{"formula": "rhombohedral LiGePSe", "sg": "R3m, rhombohedral", "xc": "r²SCAN", "average electron effective mass [m₀]": 0.11}